Calculated properties

1T-HfS2, under biaxial strain of -1.5% in the (0001) plane | PBE+D3(BJ) | directionally averaged hole effective mass (harmonic mean): 0.610 m_0 | energy difference ΔE with respect to the unstrained lattice: 6.030 meV per atom | average of the two in-plane principal stresses (tension taken as positive): -2.699 GPa
WMoN2F2 (P-6m2) | PBE+D3(BJ) | volume per atom: 12 Å3/atom
RbKRhF6 (F-43m) | SevenNet-l3i5 (machine-learned potential) (remark: without LO-TO splitting) | highest-frequency Γ mode without LO–TO splitting: 533 cm-1
Pb2HfSnO6 (P4/mmm) | PBEsol (remark: doubtful) | directionally averaged hole effective mass (harmonic mean): 0.509 m_0
VSnO4 (Pnc2) | r2SCAN | formation energy per atom: -2.2 eV/atom
Ga4SeTe5 (Cm) | rev-vdW-DF2 | density: 6.066 g/cc | average nearest-neighbor distance: 2.728 Å | a-axis length: 15.64 Å | cell length b: 3.959 Å | unit-cell edge length c: 8.856 Å | interaxial angle β in the conventional cell: 96.25 °
GaAlBN3 (P3m1), at 8 GPa | PBE | calculated smallest direct gap: 3.441 eV
Cd3Fe3VO8 (C2/m) | r2SCAN | largest atomic spin magnetic moment: 3.730 Bohr magnetons
GeSi3O8 (C2), +0.8% [010] uniaxial strain | r2SCAN | longest center-to-vertex distance in the O coordination polyhedron: 1.739 Å | average strain perpendicular to the loading direction: -0.023 %
Nb2WMo (P2/m) | r2SCAN | calculated band gap: 0.0 eV
TaMnMoP3 (R3) | PBE | density: 8.202 g/cc | average nearest-neighbor distance: 2.415 Å | a-axis length: 5.586 Å | unit-cell edge length c: 9.545 Å | mean Mn-site bond distance (CN = 6): 2.423 Å
rutile SnO2 (P42/mnm), under biaxial strain of +1% in the (001) plane | PBEsol | out-of-plane strain ε⊥ for the (001) orientation: -0.681 %
MnSb2F12, nanosheet, uniaxial strain of +1.5% in the sheet plane, transverse to the shortest primitive vector, no Poisson relaxation | HSE03 | calculated band gap: 4.4 eV
Ga2AlN3 (Cm), under biaxial strain of +1.5% in the (001) plane | AM05 | directionally averaged hole effective mass (harmonic mean): 0.552 m_0
Zn3In2Te6 (P3m1) | PBEsol+D4 | volume per atom: 30 Å3/atom
SnGeO2 (Pmn21) | rVV10 (remark: without LO-TO splitting) | highest-frequency Γ mode without LO–TO splitting: 610 cm-1